Simulation summary

With r²SCAN+rVV10, we obtain for ordered Mg0.25Cd0.75Te (I-42m) an average electron effective mass of 0.14 mₑ.
With r2SCAN, we obtain for Y(HSO4)3·H2O (P-1) an average electron effective mass of 6.90 mₑ.
With r2SCAN, we obtain for CuZnGe2O6 (C2/c) an average electron effective mass of 6.70 mₑ.
Calculations on Cs3Nb2I9 (P63/mmc) with r²SCAN+rVV10 yield an average electron effective mass of 22.00 mₑ.